ωB97M(2) with measured sublimation enthalpies and rev-vdW-DF2's formation energy of the solid predicts that the reaction Cu(acac)2(g) + 3/2 [AlI3]2(g) + 5/2 H2(g) → CuAl(s) + 2 Al(acac)I2(g) + 5 HI(g) (acac: acetylacetonate) (remark: the same calculation in ωB97M-V missed its lab check) has a ΔH_rxn(298 K) of 0.38 eV.
ωB97M(2) with measured sublimation enthalpies gives the reaction Ni(acac)2(g) + CH3CH2OH(g) → Ni(s) + 2 Hacac(g) + CH2CHOH(g) (Hacac: acetylacetone (enol), acac: acetylacetonate) (remark: the same calculation in ωB97M-V missed its lab check) a ΔH_rxn(298 K) of 1.30 eV.